r²SCAN+rVV10 with HSE06 band edges gives V(O) in C14H8Cu2N6O (C2/c) (remark: further charges may be stable) a number of unpaired electrons (q = -1) of 1.
r²SCAN+U gives a (0001)-oriented surface of hexagonal elpasolite Cs2NaCrF6 (terminated by half a layer of Na over Cs, from the bulk band edges) an ionization potential of 4.6 eV.